Simulation summary

Calculations on Ca on Al's site next to O on N's site in wurtzite AlN (P63mc) (charge +1, spin 1/2, about C1 symmetry, nucleus: Ca with 4 N at 2.16 to 2.86 Å and 1 O at 2.20 Å, part of the defect, 2.22 Å from the atom with the most spin) with r²SCAN on HSE06 geometries yield an eQV_zz/h for ⁴³Ca of -3.06 MHz and a net spin within the atom's Voronoi cell of 0.048 electrons.